Computed values

We ran r2SCAN+U on triclinic Na5Cu3(HAsO4)(AsO4)3 (P1) and found that its modulus of rigidity (G) is 31 GPa and its Young's modulus is 81 GPa.
When BaGeTeO6 (P-6c2) is calculated with r2SCAN, the modulus of rigidity (G) is 48 GPa and the Young's modulus is 124 GPa.
When kyanite (Al2SiO5) is calculated with r2SCAN, the modulus of rigidity (G) is 134 GPa and the Young's modulus is 327 GPa. As measured, it has a shear modulus of 96.6 GPa (kyanite, 298 K). As measured, Al2SiO5 (sillimanite, Pnma) has a Young's modulus of 236 GPa (single crystal, isotropic average).
When trigonal Sr2Bi2Te5 (P-3m1) is calculated with r2SCAN, the modulus of rigidity (G) is 16 GPa and the Young's modulus is 38 GPa.
When CuCd2AlSe4 (I-4) is calculated with r2SCAN, the modulus of rigidity (G) is 22 GPa and the Young's modulus is 58 GPa.
When monoclinic Cd2ZnTe3 (Cc) is calculated with r2SCAN+rVV10, the modulus of rigidity (G) is 17 GPa and the Young's modulus is 45 GPa.
We ran r2SCAN+rVV10 on trigonal Mg3Ta6O11 (P-3m1) and found that its modulus of rigidity (G) is 101 GPa and its Young's modulus is 261 GPa.
We ran r2SCAN on orthorhombic Cs2ZnI4 (Pnma) and found that its modulus of rigidity (G) is 3 GPa and its Young's modulus is 9 GPa.
We ran r2SCAN on tetragonal ZrAl2Si (I-4m2) and found that its modulus of rigidity (G) is 91 GPa and its Young's modulus is 216 GPa.
We ran r2SCAN+U on triclinic NiInW2O8 (P1) and found that its modulus of rigidity (G) is 70 GPa and its Young's modulus is 184 GPa.
When β-Zr2N2S is calculated with r2SCAN+rVV10, the modulus of rigidity (G) is 80 GPa and the Young's modulus is 207 GPa.
We ran r2SCAN+U on orthorhombic Y2MoO5 (Pnma) and found that its modulus of rigidity (G) is 110 GPa and its Young's modulus is 279 GPa.
When monoclinic ZrTi5N4 (C2/m) is calculated with r2SCAN, the modulus of rigidity (G) is 121 GPa and the Young's modulus is 305 GPa.
When triclinic NiAlMo2O8 (P1) is calculated with r2SCAN+U, the modulus of rigidity (G) is 84 GPa and the Young's modulus is 222 GPa.
When monoclinic TlNbO4 (C2/c) is calculated with r2SCAN, the modulus of rigidity (G) is 40 GPa and the Young's modulus is 108 GPa.
When colquiriite-type LiCaCrF6 is calculated with r2SCAN+U, the modulus of rigidity (G) is 34 GPa and the Young's modulus is 88 GPa.
We ran r2SCAN on La2Pd4Si3P (P4mm) and found that its modulus of rigidity (G) is 58 GPa and its Young's modulus is 152 GPa.
When LaSiO3F (P-62c) is calculated with r2SCAN, the modulus of rigidity (G) is 47 GPa and the Young's modulus is 124 GPa.
When W5Si3 (I4/mcm) is calculated with r2SCAN, the modulus of rigidity (G) is 136 GPa and the Young's modulus is 353 GPa.
When monoclinic CsCuHfTe3 (P21/m) is calculated with r2SCAN, the modulus of rigidity (G) is 14 GPa and the Young's modulus is 35 GPa.
When orthorhombic La5As4S (Immm) is calculated with r2SCAN, the modulus of rigidity (G) is 44 GPa and the Young's modulus is 109 GPa.
We ran PBEsol on tetragonal SrCu4Sn2 (I4/mcm) and found that its modulus of rigidity (G) is 36 GPa and its Young's modulus is 96 GPa.
When BaSr4O5 (C2/m) is calculated with r2SCAN+rVV10, the modulus of rigidity (G) is 54 GPa and the Young's modulus is 136 GPa.
We ran r2SCAN+rVV10 on tetragonal Sm2PbTe (I41/amd) and found that its modulus of rigidity (G) is 35 GPa and its Young's modulus is 87 GPa.
We ran r2SCAN on hexagonal Zr10Al3Sb3 (P-62m) and found that its modulus of rigidity (G) is 64 GPa and its Young's modulus is 161 GPa.
We ran r2SCAN on cubic Cu4Al (P213) and found that its modulus of rigidity (G) is 56 GPa and its Young's modulus is 148 GPa.
When monoclinic YNb3O9 (P21/m) is calculated with r2SCAN, the modulus of rigidity (G) is 84 GPa and the Young's modulus is 212 GPa.
When Pd5AuSn3 (P63/mcm) is calculated with r2SCAN, the modulus of rigidity (G) is 36 GPa and the Young's modulus is 99 GPa.
When Mn2Pd9Sb (P4/mmm) is calculated with r2SCAN, the modulus of rigidity (G) is 52 GPa and the Young's modulus is 141 GPa.
When orthorhombic HgZn2Te3 (Imm2) is calculated with r2SCAN+rVV10, the modulus of rigidity (G) is 21 GPa and the Young's modulus is 54 GPa.
When trigonal LuFe2ScO6 (P3) is calculated with r2SCAN, the modulus of rigidity (G) is 79 GPa and the Young's modulus is 206 GPa.
We ran r2SCAN on tetragonal SrY4Mg5 (P4/mmm) and found that its modulus of rigidity (G) is 23 GPa and its Young's modulus is 57 GPa.